r²SCAN0 gives O4PaY (I4_1/amd) a calculated Eg of 5.5 eV.
r²SCAN gives CdIn4O8Zn (F-43m) a CBM effective mass of 0.20 m_e.
r²SCAN predicts that a film, in (111) orientation, of strontium difluoride (t ≈ 10 Å, outermost F atoms replaced with H) has a valence band maximum below the vacuum level of 5.9 eV.
r²SCAN gives Cu3Ni3Sn2 (Pm) a density of states N(E) averaged over approximately EF ± 0.4 eV of 0.494 states/eV per atom.